{"compound": "Ge7C", "space_group": "Imm2", "system": "neutral Ge vacancy (site 7 of 7), 32-atom cell", "method": "r2SCAN meta-GGA", "calculated occupied-unoccupied gap [eV]": 0.000}